{"compound": "Na2CdSTe", "space_group": "P3m1", "system": "Zn atom occupying a Cd lattice site, 1 in 9", "method": "PBEsol+D3(BJ)", "remark": "doubtful: it includes the strain energy of another functional's geometry", "substitution energy [eV]": 0.11}
{"compound": "CdHg3SeTe3", "space_group": "Amm2", "system": "In atom occupying a Hg lattice site (next to 1 Se and 3 Te), 1 in 12", "method": "HSE06", "theoretical gap between filled and empty levels [eV]": 0.000}
{"compound": "Sr2AgGa3Ge4", "space_group": "C222", "method": "r²SCAN", "density of states within about 0.4 eV of the Fermi level [states/eV per atom]": 0.283}
{"compound": "TaPtCuZn", "space_group": "F-43m", "system": "Ni atom occupying a Pt lattice site, 1 in 8", "method": "BEEF-vdW", "density of states within about 0.4 eV of the Fermi level [states/eV per atom]": 0.404}
{"compound": "Mg3Cd3Zn2Se8", "space_group": "P-4", "system": "neutral Mg vacancy defect (site 2 of 2), 32-atom cell", "method": "r²SCAN", "mean outward shift of the defect site's first shell of neighbours [Å]": -0.080, "largest shift of a host atom [Å]": 0.136}
{"compound": "Ta5Mo", "space_group": "C2/m", "method": "PBEsol", "bulk modulus [GPa]": 217}
{"compound": "Au2CuSn3", "space_group": "P21/m", "system": "Mn atom occupying a Cu lattice site, 1 in 4", "method": "PBEsol", "density of states within about 0.4 eV of the Fermi level [states/eV per atom]": 0.405, "spin polarisation near the Fermi level [%]": -11.26, "net spin moment of the cell [μB]": 2.712, "largest spin moment on one atom [μB]": 2.842}
{"compound": "HfFeCo4", "space_group": "F-43m", "method": "r²SCAN", "density of states within about 0.4 eV of the Fermi level [states/eV per atom]": 0.915, "spin polarisation near the Fermi level [%]": -56.56, "largest spin moment on one atom [μB]": 3.090}
{"compound": "Cs6OTe2", "space_group": "P-3", "system": "Se atom occupying a Te lattice site, 1 in 6", "method": "HSE06", "theoretical widest gap near the Fermi level [eV]": 2.669, "theoretical gap between filled and empty levels [eV]": 2.669}
{"compound": "Cs2AgCuBr6", "space_group": "I4/mmm", "system": "(100) surface, 11.1 Å film", "method": "PBEsol", "electron affinity [eV]": 5.84}
{"compound": "Zr3Ni2Si4", "space_group": "C2/m", "system": "neutral Zr vacancy defect (12-fold site), 27-atom cell, from the pure elements", "method": "r²SCAN", "formation energy [eV]": 4.14}
{"compound": "Ga7P3As3Sb", "space_group": "Cm", "system": "neutral antisite P on the As sublattice (site 2 of 3), 42-atom cell", "method": "N12-SX", "theoretical widest gap near the Fermi level [eV]": 0.681, "theoretical gap between filled and empty levels [eV]": 0.681}
{"compound": "TaNbAs2Se2", "space_group": "C2/c", "method": "PET-OMat-S (machine-learned potential)", "elastic Debye temperature [K]": 322.2}
{"compound": "Ni2SnTe2", "space_group": "P63/mmc", "system": "isolated sheet, 2 layers", "method": "rev-vdW-DF2", "density of states within about 0.2 eV of the Fermi level [states/eV per atom]": 0.633}
{"compound": "(0001)-oriented cobalt surface", "space_group": "R-3m", "system": "6.7 Å film", "expt.": "bulk Co (phase not stated): band gap 0 eV (a metal, no gap)", "method": "LDA", "theoretical band gap [eV]": 0.00}
{"compound": "Pt5Ag6", "space_group": "C2/m", "system": "(100) surface, 9.1 Å film", "method": "MS1", "density of states within about 0.2 eV of the Fermi level [states/eV per atom]": 0.792}
{"compound": "W2TiSi2C5", "space_group": "R3m", "method": "LDA", "density of states within about 0.4 eV of the Fermi level [states/eV per atom]": 0.412}
{"compound": "MgTiAuAg", "space_group": "F-43m", "method": "PBEsol", "formation energy [eV per atom]": -0.31}
{"compound": "BaNi4Au8", "space_group": "I4/mmm", "system": "neutral B interstitial defect, 26-atom cell, from the pure elements", "method": "SCAN+rVV10", "remark": "doubtful: it includes the strain energy of another functional's geometry", "formation energy [eV]": 0.46}
{"compound": "V6Cu3Ag", "space_group": "Amm2", "method": "PET-OMat-S (machine-learned potential)", "transverse speed of sound in a polycrystal [km/s]": 2.597, "elastic Debye temperature [K]": 365.7}
{"compound": "AlIn4GaSe6", "space_group": "Cm", "method": "rev-vdW-DF2", "volume [Å³ per atom]": 28.2}
{"compound": "Ca3Ag8", "space_group": "Im-3m", "system": "Sr substituting for Ca, 16.7% Sr", "method": "HSE06", "theoretical gap between filled and empty levels [eV]": 0.000}
{"compound": "Sc6As2SeS", "space_group": "Pm", "method": "r²SCAN", "mean distance from Se to its 6 nearest neighbours [Å]": 2.673, "mean distance from S to its 6 nearest neighbours [Å]": 2.587}
{"compound": "Ta2Rh3", "space_group": "Fdd2", "method": "PBEsol", "density of states within about 0.2 eV of the Fermi level [states/eV per atom]": 0.698}
{"compound": "HfSeH2", "space_group": "R-3m", "system": "isolated sheet, 1 layer", "method": "TASK", "hole mass (harmonic mean over directions) [m_e]": 0.434}
{"compound": "Zr3Fe2Au", "space_group": "P4/mmm", "method": "EAM (force field)", "elastic constant C44 [GPa]": 63.15, "Poisson's ratio (Hill average)": 0.366, "longitudinal speed of sound in a polycrystal [km/s]": 4.545, "transverse speed of sound in a polycrystal [km/s]": 2.092, "elastic Debye temperature [K]": 269.9}
{"compound": "AgZnVO4", "space_group": "I-4", "method": "HSE06", "formation energy [eV per atom]": -1.72}
{"compound": "Sr2Ca3Zn2", "space_group": "P-1", "system": "neutral antisite Sr on the Ca sublattice (3-fold site), 35-atom cell", "method": "rev-vdW-DF2", "density of states within about 0.4 eV of the Fermi level [states/eV per atom]": 1.150}
{"compound": "pyrochlore indium germanate", "system": "Re atom occupying an In lattice site, 1 in 8", "method": "r²SCAN", "substitution energy [eV]": 3.58}
{"compound": "Cs2NbI6", "space_group": "Fm-3m", "method": "WC", "volume [Å³ per atom]": 41.1}
{"compound": "CdTe", "space_group": "Pbca", "system": "(010) surface, 9.2 Å film", "expt.": "bulk CdTe (F-43m): band gap 1.45 eV (298 K)", "method": "HSE06", "theoretical band gap [eV]": 2.41}
{"compound": "BZO", "space_group": "Imma", "system": "Bi atom occupying a Zr lattice site, 1 in 8", "method": "PBEsol", "remark": "doubtful", "net spin moment of the cell [μB]": 0.110, "largest spin moment on one atom [μB]": 0.018}